At the rev-vdW-DF2//r²SCAN+rVV10 level, the removal of one surface atom as SiO(g) on initially bare 4H-SiC(11-20) slab + 3.7 O nm⁻² (surface area of 1.07 nm² per cell) (remark: not checked against measurements; a lower structure may exist; a rebuilt layer, which a real surface needn't reach; an upper bound) shows a lowest removal energy found among the sites, with any ligands supplied by the surface of 6.04 eV. At the HSE06//r²SCAN+rVV10 level, the removal of one surface atom as AsO(g) on initially clean GaAs(110) after adsorption of 13.3 O atoms per nm² (surface area of 1.35 nm² per cell) (remark: not checked against measurements; a rebuilt layer, which a real surface needn't reach; an upper bound) shows a lowest removal energy found among the sites, with any ligands supplied by the surface of 4.77 eV. At the HSE06//r²SCAN+rVV10 level, the removal of one surface atom as SiI(g) on bare 2×2-reconstructed Si(111) containing adatoms and rest atoms, following iodine adsorption to 2.6 × 10¹⁴ cm⁻² (surface area of 1.53 nm² per cell) (remark: not checked against measurements; a rebuilt layer, which a real surface needn't reach; an upper bound) shows a lowest removal energy found among the sites, with any ligands supplied by the surface of 4.50 eV. According to r²SCAN+rVV10, the removal of one surface atom as Ti(g) on initially clean TiN(100) after adsorption of 11.2 S atoms per nm² (surface area of 0.71 nm² per cell) (remark: not checked against measurements; a rebuilt layer, which a real surface needn't reach; an upper bound) has a lowest removal energy found among the sites, with any ligands supplied by the surface of 10.28 eV. At the RPBE//r²SCAN+rVV10 level, the removal of one surface atom as HfBr4(g) on initially bare monoclinic HfO2 (-111) surface after exchanging 6.9 O nm⁻² for 2 Br apiece (surface area of 1.31 nm² per cell) (remark: not checked against measurements; a rebuilt layer, which a real surface needn't reach; an upper bound) shows a lowest removal energy found among the sites, with any ligands supplied by the surface of -1.30 eV. At the RPBE//r²SCAN+rVV10 level, the removal of one surface atom as CH(g) on diamond(111) fully terminated by H, one per top-layer C atom (surface area of 0.88 nm² per cell) (remark: not checked against measurements; an upper bound) shows a lowest removal energy found among the sites, with any ligands supplied by the surface of 10.68 eV. According to r²SCAN+rVV10, the removal of one surface atom as Ge(g) on initially bare Ge(100), with buckled dimers (p(2×2)), after adsorbing 6.3 N per nm² (1.28 nm² cell) (remark: not checked against measurements; a rebuilt layer, which a real surface needn't reach; an upper bound) has a lowest removal energy found among the sites, with any ligands supplied by the surface of 4.50 eV.